When CGaMoTi (P-3m1) is calculated with DFT (r2SCAN), the B0 is 178 GPa.
We ran DFT (PBEsol) on Bi2OSrTi2 (P4/mmm) and found that its B0 is 73 GPa.
We ran DFT (r2SCAN) on YInN2 (Pmma) and found that its B0 is 138 GPa.
We ran DFT (r2SCAN) on As2MgO8Sr2 (P21/c) and found that its B0 is 72 GPa.
We ran r2SCAN+rVV10 on K2Pt3Te4 (Fmmm) and found that its B0 is 25 GPa.
We ran DFT (r2SCAN) on Ca2Pd3Au (R-3m) and found that its B0 is 103 GPa.
We ran DFT (r2SCAN) on Mn3Ta (Fm-3m) and found that its B0 is 105 GPa.
When SrCaZn2 (Pmc21) is calculated with DFT (r2SCAN), the B0 is 30 GPa.